First-principles data

Task: estimate the PET-MAD-S 1.6 (machine-learned potential) result for Al4C2Ge [R3m, No. 160].
Answer: lowest ω_opt(Γ) (< 0 if imaginary) 65.05 cm-1

Q: What does SevenNet-0 (machine-learned potential) give for Mo2Ti2C3Si [P63/mmc, No. 194]?
A: The lowest ω_opt(Γ) (< 0 if imaginary) is 44.45 cm-1.

Q: What does GGA-PBE give for Hg3S2Se [P3m1, No. 156] (6 GPa)?
A: The lowest ω_opt(Γ) (< 0 if imaginary) is 10.17 cm-1.

Task: estimate the GGA-PBEsol result for CuTi [P63/mmc, No. 194].
Answer: lowest ω_opt(Γ) (< 0 if imaginary) 78.21 cm-1